First-principles data

Crystal	Space group	Case	Theory	Remark	Result
YTlS2	R-3m	(11-20) slab, t_film = 4.0 Å	HSE06@PBE	-	VBM depth below vacuum 6.03 eV
Si3Ge2Sn	P3m1	-	PBEsol	-	ΔHf 0.08 eV per atom
Co2IrPtNi4Si8	Pm	-	PBEsol	doubtful: it includes the strain energy of another functional's geometry	enthalpy of mixing ΔH_mix from the P21/m end members CoPtNi2Si4 and CoIrNi2Si4 -1.085 meV/atom
β-germanium nitride	P6_3/m	(0001) slab, t_film = 7.8 Å	SCAN	-	electron affinity (EA) 5.29 eV
W3TaSe8	Pmm2	neutral selenium vacancy (site 4 of 4), pure-element reservoirs, 24-atom supercell	PBE+D3(BJ)	-	E_f 3.41 eV
Ca4CTeI2	C2/m	(010) surface, 4.2 Å film	PBE	-	electron affinity (EA) 2.27 eV
wurtzite gallium phosphide	-	neutral phosphorus-on-gallium antisite defect, supercell size: 36 atoms, chemical potential limit: Ga-rich	WC	doubtful: it includes the strain energy of another functional's geometry	E_f 3.33 eV
4H-zinc sulfide	-	neutral zinc vacancy (site 2 of 2), supercell size: 32 atoms, chemical potential limit: Zn-rich	PBE+D3(BJ)	doubtful: it includes the strain energy of another functional's geometry	E_f 4.04 eV
SnPbS2	P2_1/m	freestanding sheet, thickness 1 layer	HSE06	-	theoretical minimum direct energy gap 2.133 eV
TiTa3	Fm-3m	neutral hydrogen in an interstitial position, 32 atoms/cell	PBE	doubtful: the result may have an error that comes from the set-up or the analysis	density of states within about 0.4 eV of the Fermi energy 1.502 states/eV per atom
Ga5P2As3	Imm2	(100) surface, 3.9 Å film	PET-OMAD-S+D3(BJ) (machine-learned potential)	-	E_surf 0.88 J/m²
Sn2CGe	R3m	neutral tin vacancy (3-fold site), 28 atoms/cell	PBE	-	density of states within about 0.4 eV of the Fermi energy 0.286 states/eV per atom